reaction Al(acac)(CH3)* → Al(acac)* + CH3* on Al/Ir-terminated IrAl(110), acac: acetylacetonate; optB88-vdW//rev-vdW-DF2 (remark: the same calculation in rev-vdW-DF2 missed its lab check); energy barrier for the surface reaction from the adsorbed initial state 0.95 eV
planar-constrained layered hexagonal phase of AlN with 2.08% of the cations replaced by Be and 2.08% of the anions by O, σ = 0, single SQS configuration, Al47BeN47O; DFT-LDA (remark: not checked against measurements); energy relative to the wurtzite-type (B4) structure 183.5 meV per formula unit